Calculated properties

With DFT (PBEsol), we obtain for the tetragonal SrCdSi3 (100) surface [I4mm] (9.3 Å film) a surface formation energy of 0.70 J/m².

With r2SCAN meta-GGA, we obtain for a neutral zirconium-on-molybdenum antisite in tetragonal ZrMo2 [I41/amd] (under -0.8% of biaxial strain in the (001) plane, 24-atom cell, Zr-rich) (remark: doubtful: it includes the strain energy of another functional's geometry) a formation enthalpy of 0.83 eV.

Calculations on a free-standing 2D crystal of orthorhombic Sn3ZnO4 [Pmm2] (1 layer) with r2SCAN+D3(BJ) yield a cleavage energy Ecl of 0.38 J/m².

Calculations on Sr2F3Cl [R3m] with PBE0@PBE yield a calculated lowest direct bandgap of 7.975 eV.

With PET-OMAD-S (machine-learned potential), we obtain for AlIn3 [I4/mmm] (remark: doubtful: it relaxed to a cell whose proportions differ from the given one's by over 8%) an average volume per atom of 23.5 A^3/atom.

With PET-OMat-S (machine-learned potential), we obtain for monoclinic SnSi2Ge3 [Cm] a shear modulus (VRH average) of 40.23 GPa, an E_VRH of 98.47 GPa, a Hill-averaged Poisson ratio of 0.224, an empirical-model Hv of 6.075 GPa, an aggregate compressional wave velocity VP of 5.032 km s⁻¹ and a polycrystalline transverse sound velocity of 3.002 km s⁻¹.

With DFT (PBEsol), we obtain for a titanium-for-zirconium substitution in trigonal ZrTa2C3 [P-3m1] (1 in 4) a density of states N(E) averaged over approximately EF ± 0.4 eV of 0.308 states/eV per atom.

With DFT (PBEsol), we obtain for a (111) film of Ni (about 12 Å thick, with Fe for the outermost Ni) a magnetic moment per atom of 1.29 Bohr magnetons per atom.

Calculations on the wurtzite HgS (10-10) surface [P63mc] (10.8 Å film) with r2SCAN meta-GGA yield a surface formation energy of 0.20 J/m².

With DFT (PBEsol), we obtain for orthorhombic Mn3Pd2Au [Cmmm] a magnetic moment per atom of 2.10 Bohr magnetons per atom.

With PW91, we obtain for the (111) surface of NbIr3 [Pm-3m] (9.1 Å film) an electron work function of 4.75 eV.

Calculations on a neutral indium-on-phosphorus antisite in trigonal InAl2As2P [P3m1] (54-atom cell, from the pure elements) with r2SCAN+D3(BJ) (remark: doubtful: it includes the strain energy of another functional's geometry) yield a formation enthalpy of 3.30 eV.

With PET-OMat-S (machine-learned potential), we obtain for a neutral Na vacancy (4-fold site) in Na3CuO2 [Ibam] (24-atom cell, from the pure elements) a formation enthalpy of 1.31 eV.

Experimentally, Zr0.5Ti0.5O2 (orthorhombic, Pbcn) has a density of 5.15 g/cm³ (theoretical density from unit cell). With DFT (PBEsol), we obtain for monoclinic ordered Zr0.5Ti0.5O2 [C2/m] a cell length a of 10.85 angstrom, a b of 3.878 angstrom, a unit-cell parameter c of 7.756 angstrom, a density ρ of 4.429 g cm⁻³, a mean nearest-neighbour distance of 1.959 angstrom and a lattice angle β of the conventional cell of 111.1 °.

Calculations on a sheet of SnS2 with DFT (PBEsol) yield a cell length a of 3.646 angstrom and a geometric thickness (center to center of the outermost atoms) of 2.948 angstrom.

With DFT (PBEsol), we obtain for an indium-for-hafnium substitution in rhombohedral CdHfO3 [R3c] (1 in 6) (remark: doubtful) a M_tot per cell of 0.195 Bohr magnetons and a largest single-site spin moment (m_max) of 0.039 Bohr magnetons.

Calculations on the trigonal CoPd (10-10) surface [P-3m1] (6.8 Å film) with PET-OMat-S (machine-learned potential) yield a surface formation energy of 1.55 J/m².

Calculations on the (100) surface of BAl2P2As [Imm2] (7.3 Å film) with CHGNet 0.3.0 (machine-learned potential) yield a surface formation energy of 0.38 J/m².

With r2SCAN+SOC, we obtain for the (111) surface of W [Im-3m] (15.6 Å film) a DOS at EF of 0.394 states/eV per atom.

Calculations on a free-standing 2D crystal of trigonal HfSSe [P3m1] (3 layers) with PBE+D3(BJ) yield a cleavage energy Ecl of 0.44 J/m².

With r2SCAN meta-GGA, we obtain for the trigonal CrMoCN (11-20) surface [P3m1] (7.0 Å film) (remark: doubtful: it includes the strain energy of another functional's geometry) a surface formation energy of 2.58 J/m².

With r2SCAN meta-GGA, we obtain for the (010) surface of TiPtSi2 [Pmc21] (18.7 Å film) an electron work function of 4.85 eV.

With MACE-MPA-0 (machine-learned potential), we obtain for monoclinic In2AlPAs2 [Cm] an average volume per atom of 26.3 A^3/atom.

Calculations on monoclinic CuGaSSe [Cc] with SevenNet-l3i5 (machine-learned potential) yield a shear modulus (VRH average) of 25.59 GPa, an E_VRH of 68.06 GPa, a Hill-averaged Poisson ratio of 0.330, an aggregate compressional wave velocity VP of 4.546 km s⁻¹, a polycrystalline transverse sound velocity of 2.291 km s⁻¹ and a θD from the mean sound velocity of 278.1 K.